transition-state theory on optB88-vdW//r2SCAN+rVV10 predicts that the reaction HfCl4 → HfCl3* + Cl* at a full inhibitor layer of hexafluoroacetylacetone (enol) (bound by Hhfac + OH* → C5HO2F6* + H2O; 2.5 per nm²), less one molecule per cell, on amorphous HfO2 with 6.7 OH per nm² (1.19 nm² cell, gas at 10 Pa) (remark: not checked against measurements; one patch of a glass that a learned potential made; the product can fall back, so it assumes a further step that takes 1 s; the reference layer relaxed to a lower form; with estimated vibrations) has a log10 of the net rate per site in s⁻¹ at 150 °C, for this reaction in the absence of competing ones of 3.2, a log10 of the net rate per site in s⁻¹ at 250 °C, for this reaction in the absence of competing ones of 2.5 and a log10 of the net rate per site in s⁻¹ at 350 °C, for this reaction in the absence of competing ones of 0.4.